Computed values

a Si dangling bond (backed by three N) with P in place of the Si near the interface of SiO2 on Si3N4 (model 2) (d_int = 2.3 Å (in a-Si3N4, from interface #1)) was studied in HSE06 (remark: one site in one model; shallow levels aren't counted; the defect moves or rebonds away from this site; its depth differs with its charge), where its stable charge with the Fermi level at the VBM of amorphous Si3N4 equals 1 e and its stable charge with the Fermi level at the CBM of amorphous Si3N4 equals -2 e.